Simulation summary

## ordered Ga0.125Al0.875N in Cm, #8, substitutional calcium impurity at the aluminum site, chemically ordered alloy, 2a site, 4 N neighbors, mean bond length 1.90 Å
hybrid DFT (HSE06) results
remark: a lower state may be missing; not checked against measurements
PL FWHM (300 K, electron capture, initial charge 0): 0.60 eV

## reaction HCOOH* → HCO* + OH* on Rh(111) precovered with 1.3 hfac per nm², 1.57 nm² cell, hfac: hexafluoroacetylacetonate
r2SCAN+rVV10//rev-vdW-DF2 results
remark: the same calculation in rev-vdW-DF2 missed its lab check on clean surfaces' barriers; the barrier may be too high, as the path starts above the reactants' lowest state; the slab's lower magnetic state isn't used
intrinsic activation energy of the surface step, from the adsorbed reactant: 0.54 eV
ETS − E(separately adsorbed products): 0.73 eV